DFT results

With rev-vdW-DF2 on r2SCAN+rVV10 geometries, we obtain for one N2 molecule in amorphous TiSi2O6 (at one cell's bottleneck, in a ring of 3 Ti, 4 Si and 7 O atoms, centred 2.21 Å from the nearest atom of the undisturbed glass, closest contact N to O 2.49 Å) (remark: not checked against measurements; a learned potential made the glass) a barrier to permeation (highest point of the easiest path through the glass, relative to the free gas) of 1.36 eV and a barrier to diffusion (highest point of the easiest path through the glass, relative to the lowest site) of 1.46 eV. Calculations on one CO molecule in GeSe2 (amorphous) (at one cell's bottleneck, centred 2.44 Å from the nearest atom of the undisturbed glass, closest contact O to Se 2.87 Å) with r2SCAN on r2SCAN+rVV10 geometries (remark: not checked against measurements; a learned potential made the glass; what the saddle joins is unconfirmed; the top is approximate, as no saddle converged) yield a barrier to permeation (highest point of the easiest path through the glass, relative to the free gas) of 0.58 eV and a barrier to diffusion (highest point of the easiest path through the glass, relative to the lowest site) of 0.61 eV. With r2SCAN+rVV10, we obtain for one Ar atom in amorphous Ga2O3 (at one cell's bottleneck, in a ring of 5 Ga and 5 O atoms, centred 1.69 Å from the nearest atom of the undisturbed glass, closest contact Ar to O 2.38 Å) (remark: not checked against measurements; a learned potential made the glass; bonds of the glass change) a barrier to permeation (highest point of the easiest path through the glass, relative to the free gas) of 3.99 eV, a barrier to diffusion (highest point of the easiest path through the glass, relative to the lowest site) of 3.22 eV and a zero-point correction to the barrier to permeation of 0.04 eV. With r2SCAN+rVV10, we obtain for one NH3 molecule in As2Se3 (amorphous) (at one cell's bottleneck, centred 2.03 Å from the nearest atom of the undisturbed glass, closest contact H to Se 2.57 Å) (remark: not checked against measurements; a learned potential made the glass; a lower path may be missing) a barrier to permeation (highest point of the easiest path through the glass, relative to the free gas) of 0.42 eV, a barrier to diffusion (highest point of the easiest path through the glass, relative to the lowest site) of 1.16 eV and a zero-point correction to the barrier to permeation of 0.06 eV. With r2SCAN on r2SCAN+rVV10 geometries, we obtain for one Kr atom in amorphous Zr2Al2O7 (at one cell's bottleneck, centred 1.01 Å from the nearest atom of the undisturbed glass, closest contact Kr to O 2.64 Å) (remark: not checked against measurements; a learned potential made the glass; bonds of the glass change; the gas only turns or shifts at the saddle; the barrier is only a lower bound for its path; a lower path may be missing) a barrier to permeation (highest point of the easiest path through the glass, relative to the free gas) of 6.93 eV and a barrier to diffusion (highest point of the easiest path through the glass, relative to the lowest site) of 4.72 eV. With r2SCAN+rVV10, we obtain for one Ar atom in Na2Si2O5 (amorphous) (remark: not checked against measurements; a learned potential made the glass) a barrier to permeation (highest point of the easiest path through the glass, relative to the free gas, median over 5 cells) of 1.65 eV, a barrier to permeation with zero-point energy (highest point of the easiest path through the glass, relative to the free gas, median over 5 cells) of 1.68 eV, a barrier to diffusion (highest point of the easiest path through the glass, relative to the lowest site, median over 5 cells) of 1.58 eV and a barrier to diffusion with zero-point energy (highest point of the easiest path through the glass, relative to the lowest site, median over 5 cells) of 1.58 eV. Calculations on one Kr atom in non-crystalline SiCN hydrogenated to 21 at.% H (cell formula Si46N32C26H28) (at one cell's bottleneck, in a ring of 10 Si, 7 C and 3 N atoms, centred 1.73 Å from the nearest atom of the undisturbed glass, closest contact Kr to H 2.34 Å) with PBE0-D3(BJ) on r2SCAN+rVV10 geometries (remark: not checked against measurements; the glass is a bond-switching model) yield a barrier to permeation (highest point of the easiest path through the glass, relative to the free gas) of 1.01 eV. With r2SCAN+rVV10, we obtain for one Kr atom in amorphous ZrSiO4 (at one cell's bottleneck, centred 1.65 Å from the nearest atom of the undisturbed glass, closest contact Kr to O 2.58 Å) (remark: not checked against measurements; a learned potential made the glass; bonds of the glass change; what the saddle joins is unconfirmed) a barrier to permeation (highest point of the easiest path through the glass, relative to the free gas) of 3.68 eV, a barrier to diffusion (highest point of the easiest path through the glass, relative to the lowest site) of 3.70 eV and a zero-point correction to the barrier to permeation of 0.02 eV. Calculations on one H2 molecule in La2Si2O7 (amorphous) (at one cell's bottleneck, in a ring of 3 La, 2 Si and 5 O atoms, centred 1.97 Å from the nearest atom of the undisturbed glass, closest contact H to O 1.99 Å) with PBE0-D3(BJ) on r2SCAN+rVV10 geometries (remark: not checked against measurements; a learned potential made the glass; bonds of the glass change; the barrier is only a lower bound for its path; a lower path may be missing) yield a barrier to permeation (highest point of the easiest path through the glass, relative to the free gas) of 0.97 eV and a barrier to diffusion (highest point of the easiest path through the glass, relative to the lowest site) of 1.23 eV. With r2SCAN+rVV10, we obtain for one triplet O2 molecule in amorphous CaMgSi2O6 (at one cell's bottleneck, in a ring of 2 Ca, 4 Si and 6 O atoms, centred 1.47 Å from the nearest atom of the undisturbed glass, closest contact O to O 2.34 Å) (remark: not checked against measurements; a learned potential made the glass; bonds of the glass change; the search can miss sites where the gas takes an electron or reacts) a barrier to permeation (highest point of the easiest path through the glass, relative to the free gas) of 1.51 eV, a barrier to diffusion (highest point of the easiest path through the glass, relative to the lowest site) of 1.28 eV and a zero-point correction to the barrier to permeation of 0.04 eV. With PBE0-D3(BJ) on r2SCAN+rVV10 geometries, we obtain for one CO2 molecule in a-C:H with 36 at.% H (modeled as C96H54) (at one cell's bottleneck, in a ring of 23 C atoms, centred 1.52 Å from the nearest atom of the undisturbed glass, closest contact O to H 1.83 Å) (remark: not checked against measurements; the glass is a bond-switching model; for the intact gas, which may also react with the glass) a barrier to permeation (highest point of the easiest path through the glass, relative to the free gas) of 2.01 eV and a barrier to diffusion (highest point of the easiest path through the glass, relative to the lowest site) of 1.78 eV. Calculations on one NH3 molecule in silicon-rich hydrogenated amorphous silicon nitride (SiN:H) with 13% H (modelled as Si52N56H16) (at one cell's bottleneck, in a ring of 10 Si and 6 N atoms, centred 1.33 Å from the nearest atom of the undisturbed glass, closest contact H to H 1.65 Å) with PBE0-D3(BJ) on r2SCAN+rVV10 geometries (remark: not checked against measurements; the glass is a bond-switching model; for the intact gas, which may also react with the glass; a lower path may be missing) yield a barrier to permeation (highest point of the easiest path through the glass, relative to the free gas) of 1.58 eV and a barrier to diffusion (highest point of the easiest path through the glass, relative to the lowest site) of 2.11 eV. Calculations on one Ne atom in Ta2O5 (amorphous) (at one cell's bottleneck, in a ring of 5 Ta and 5 O atoms, centred 1.72 Å from the nearest atom of the undisturbed glass, closest contact Ne to O 2.23 Å) with r2SCAN+rVV10 (remark: not checked against measurements; a learned potential made the glass; the top is approximate, as no saddle converged) yield a barrier to permeation (highest point of the easiest path through the glass, relative to the free gas) of 1.33 eV, a barrier to diffusion (highest point of the easiest path through the glass, relative to the lowest site) of 1.46 eV and a zero-point correction to the barrier to permeation of 0.04 eV.